Calculated properties

β-Zn₂V₂O₇ by rSCAN => effective mass of electrons 1.43 m₀